DFT results

## hexagonal ZrSrAs2 (P6_3/mmc, #194)
PBEsol results
E_f: -1.16 eV/atom

## tetragonal Cu3Au (I4/mmm, #139)
PBEsol results
E_f: -0.05 eV/atom
lab value: Cu3Au (phase not stated): formation enthalpy -27.5 kJ/mol (298 K)

## Ba2SrMgSe4 (P2/m)
HSE06 results
ρ: 4.737 g/cm^3
nearest-neighbor distance averaged over all atoms: 3.046 Å
lattice constant a: 7.671 Å
lattice parameter b: 4.432 Å
unit cell dimension c: 7.682 Å
conventional-cell β: 109.5 degrees

## orthorhombic InCuAu4 (Cmmm, #65)
r2SCAN results
E_f: -0.07 eV/atom

## NaAgCdSeS (P3m1), 1 + 1 superlattice
AM05 results
V/N: 22.3 Å³/atom

## tetragonal CaSrGe2N2 (P4mm, #99), 1/1 superlattice
MACE-MPA-0 (machine-learned potential) results
E_f: -0.62 eV/atom

## orthorhombic CoFeRu4Sc6 (Pmma, #51), 2/2 superlattice
HISS results
net magnetic moment μ: 0.21 μB per atom

## orthorhombic Ni3Cu3Rh2 (Pmmm, #47), 1/1 superlattice
PBEsol results
spin polarisation of the electronic states near the Fermi level: -2.42 %
highest spin magnetic moment among all atomic sites: 0.072 μB

## orthorhombic PtPdSe4 (Pca2_1, #29), 2/2 superlattice
r2SCAN results
computed VBM–CBM gap: 0.00 eV

## Cr3Si-type NiV3
r2SCAN results
E_f: -0.16 eV/atom

## tetragonal Si2SnGe (P-4m2, #115), 2/2 superlattice
rMGGAC results
remark: doubtful: the run may have ended in a false, metastable or unconverged electronic or spin state
computed VBM–CBM gap: 0.85 eV

## CuInBr4 (I-4)
GW (G0W0@r2SCAN) results
computed VBM–CBM gap: 2.84 eV